crystal & case & method & mean bond length from V to the ligand's alcohol O [Å] & mean bond length from V to the ligand's carboxyl O [Å] & mean bond length from V to oxo [Å] & mean bond length from V to hydroxide [Å] & mean bond length from V to water [Å] & number of hydrogen bonds donated to the outer waters \\
\hline
[VO(C$_4$H$_4$O$_6$)(OH)(H$_2$O)$_2$]⁰(aq) & octahedral, singlet, ligand bound by 1 alcohol O and 1 carboxyl O, protonated at alcohol O and carboxyl O; ligand, in any protonation state: L-tartrate & B3LYP-D4/C-PCM with 12 explicit outer waters & 1.830 & 2.025 & 1.581 & 1.760 & 2.301 & 5 \\